Computed values

formula; functional; remark; result
Ge (001) covered by Sr5Si3; r2SCAN with HSE06 band edges; -; "n-type Schottky barrier 0.27 eV; p-type Schottky barrier 0.38 eV"
LaRh (111) (Cmcm)/GeTe (11-20) (R3m); r2SCAN+rVV10; -; "shortest distance across the interface 2.43 Å; interface dipole -2.13 eV"
LiGa (111) (Fd-3m) on OsAl2 (001) (I4/mmm); r2SCAN+rVV10 with HSE06 band edges; this method failed a lab check: a barrier's change between two metals on one substrate; "n-type Schottky barrier 0.40 eV; p-type Schottky barrier 0.63 eV"
VIr3 (111) (Pm-3m) on Al4CO4 (110) (Cmc2_1); r2SCAN+rVV10 with HSE06 band edges; this method failed a lab check: a barrier's change between two metals on one substrate; "n-type Schottky barrier 3.09 eV; p-type Schottky barrier 2.12 eV"